Simulation summary

Crystal & Space group & Case & Functional & Result \\
\hline
Ce₂N₂S & P6₃/mmc, no. 194 & temperature: 300 & Boltzmann equation in PET-OMat, on a structure that the potential relaxed and DFT didn't & average κL at 300 K (MLIP, BTE) 9.70 W/m·K; phonon thermal conductivity in the direction of highest conductivity at 300 K from Boltzmann transport calculations with an ML potential 11.64 W/m·K; Boltzmann-transport lattice thermal conductivity κl along the poorest-conducting direction at 300 K from a machine-learned force field 5.83 W/m·K; ratio of maximum to minimum directional lattice thermal conductivity at 300 K from the Boltzmann transport equation with a machine learning interatomic potential 2.00; orientation-averaged phonon thermal conductivity at 300 K excluding phonon-isotope scattering (BTE with MLIP force constants) 9.75 W/m·K; average phonon broadening relative to mode frequency at 300 K from the BTE with a machine-learning force field 1.5 % \\
RhOF & F-43m, no. 216 & temperature: 300 & Boltzmann equation in PET-MAD, on a structure that the potential relaxed and DFT didn't & average κL at 300 K (MLIP, BTE) 27.25 W/m·K; phonon thermal conductivity in the direction of highest conductivity at 300 K from Boltzmann transport calculations with an ML potential 27.25 W/m·K; Boltzmann-transport lattice thermal conductivity κl along the poorest-conducting direction at 300 K from a machine-learned force field 27.25 W/m·K; ratio of maximum to minimum directional lattice thermal conductivity at 300 K from the Boltzmann transport equation with a machine learning interatomic potential 1.00; orientation-averaged phonon thermal conductivity at 300 K excluding phonon-isotope scattering (BTE with MLIP force constants) 27.26 W/m·K; average phonon broadening relative to mode frequency at 300 K from the BTE with a machine-learning force field 0.6 % \\
LaGaGeI & R-3m, no. 166 & temperature: 300 & Boltzmann equation in PET-MAD, on a structure that the potential relaxed and DFT didn't & average κL at 300 K (MLIP, BTE) 4.52 W/m·K; orientation-averaged phonon thermal conductivity at 300 K excluding phonon-isotope scattering (BTE with MLIP force constants) 4.55 W/m·K; average phonon broadening relative to mode frequency at 300 K from the BTE with a machine-learning force field 1.4 %; fractional contribution of the wave-like channel to κph at T = 300 K from the BTE using a machine-learning potential (MLP) 4 %; fractional four-phonon scattering rate Γ4/Γ_tot of heat-carrying phonons at 300 K from the Boltzmann transport equation (BTE) using an ML interatomic potential 8 %; thermal-conductivity-weighted median phonon mean free path at 300 K from the BTE with a machine-learning interatomic potential 79.6 nm \\
NaCo2AuO4 & P-3m1 & temperature: 300 & Boltzmann equation in PET-MAD, on a structure that the potential relaxed and DFT didn't & average κL at 300 K (MLIP, BTE) 43.99 W/m·K; phonon thermal conductivity in the direction of highest conductivity at 300 K from Boltzmann transport calculations with an ML potential 61.96 W/m·K; Boltzmann-transport lattice thermal conductivity κl along the poorest-conducting direction at 300 K from a machine-learned force field 8.04 W/m·K; ratio of maximum to minimum directional lattice thermal conductivity at 300 K from the Boltzmann transport equation with a machine learning interatomic potential 7.71; orientation-averaged phonon thermal conductivity at 300 K excluding phonon-isotope scattering (BTE with MLIP force constants) 44.02 W/m·K; average phonon broadening relative to mode frequency at 300 K from the BTE with a machine-learning force field 0.6 % \\